Simulation summary

- SrAl₄O₇ (Pmn2₁, No. 31): r2SCAN (remark: without LO-TO splitting) highest-frequency Γ mode without LO–TO splitting 966 1/cm
- VP₂O₇ (Fdd2, No. 43), evaluated at temperature T = 300 K: r2SCAN+U frequency at 50% cumulative lattice thermal conductivity for 100 nm grains 95 1/cm, frequency at 90% cumulative lattice thermal conductivity for 100 nm grains 503 1/cm
- CuGaSeS (Cc, No. 9), n-type carriers: r2SCAN+SOC maximum PF/τ at 300 K 1.4 ×10¹⁰ W/(m K² s), maximum PF/τ at 600 K 3.8 ×10¹⁰ W/(m K² s), maximum PF/τ at 900 K 7.2 ×10¹⁰ W/(m K² s)
- Nd3Au3Bi4 (I-43d), at 600 K: r2SCAN+rVV10 third-order force as a percentage of the second-order force for classical thermal displacements 28, percent 4-phonon contribution to τ⁻¹ of heat-carrying phonons 8, Wigner coherence term as a percentage of total κ_L 19
- Na₃AlH₆ (P2₁/c, No. 14): r2SCAN √⟨u²⟩ per Cartesian component for Na at 298 K 0.145 Å, √⟨u²⟩ per Cartesian component for Al at 298 K 0.101 Å, √⟨u²⟩ per Cartesian component for H at 298 K 0.180 Å
- HfZrC₂ (R-3m, No. 166): r2SCAN total e–ph coupling constant 0.19, partial λ of the lowest three phonon branches relative to λ_tot 22 %, T_c 0.00 K, T_c^aniso 0.00 K, phonon-enhanced Sommerfeld coefficient 1.4 mJ/(K² mol of formula units), DOS at E_F summed over both spin channels 0.12 per eV per atom
- MnAl₂TiO₆ (R3, No. 146), evaluated at temperature T = 600 K: r2SCAN+U third-order force as a percentage of the second-order force for classical thermal displacements 18, percent 4-phonon contribution to τ⁻¹ of heat-carrying phonons 8, Wigner coherence term as a percentage of total κ_L 18
- Na4NiTeO6 (P-1): r2SCAN+U √⟨u_a²⟩ of Na at 298 K 0.106 Å, √⟨u_b²⟩ of Na at 298 K 0.129 Å, u_rms,∥c(Na, 298 K) 0.125 Å, √⟨u_a²⟩ of Ni at 298 K 0.065 Å, √⟨u_b²⟩ of Ni at 298 K 0.074 Å, u_rms,∥c(Ni, 298 K) 0.067 Å
- Ag₃VO₄ (C2/c, No. 15): r2SCAN max. polar LO freq. 827 1/cm
- LaMn4Al8 (I4/mmm): r2SCAN maximum phonon frequency 380 1/cm, phonon band centre 228 1/cm, Debye characteristic temperature from the first moment of the phonon spectrum 437 K, largest frequency gap in the phonon band structure 0 1/cm, vibrational zero-point energy 42.4 meV/atom, constant-volume specific heat (Cv, 298 K) 0.507 kJ/(kg K)
- Sm3TaO7 (C2221), at 300 K: r2SCAN κ_lat (a axis) 2.3 W m⁻¹ K⁻¹, κ_L along b 2.7 W m⁻¹ K⁻¹, lattice thermal conductivity κ_l in the c direction 4.3 W m⁻¹ K⁻¹
- NaBa₃BiO₆ (R-3c, No. 167): r2SCAN enthalpy of formation -2.29 eV per atom
- MnNbO₃ (P-1, No. 2): r2SCAN+U E_hull 43 meV/atom, mass density 5.53 g cm⁻³
- BaZnO₂ (P3₁21, No. 152), p-type conduction: HSE06+SOC Seebeck coefficient α for a doping density of 1e+18/cm³ at 300 K 709 μV K⁻¹, Seebeck coefficient α for a doping density of 1e+19/cm³ at 300 K 511 μV K⁻¹, Seebeck coefficient α for a doping density of 1e+20/cm³ at 300 K 318 μV K⁻¹, Seebeck coefficient α for a doping density of 1e+21/cm³ at 300 K 152 μV K⁻¹
- AgMg₂AlTe₄ (I-42m, No. 121), p-type conduction: r2SCAN+SOC maximum PF/τ at 300 K 8.1 ×10¹⁰ W/(m K² s), maximum PF/τ at 600 K 21 ×10¹⁰ W/(m K² s), maximum PF/τ at 900 K 30 ×10¹⁰ W/(m K² s)
- CuAl₂O₄ (I4₁/amd, No. 141), evaluated at temperature T = 600 K: r2SCAN median free path of the heat carriers 2.4 nm, median group velocity v_g of the heat carriers 3.7 km/s, median phonon lifetime (heat-carrying modes) 0.70 ps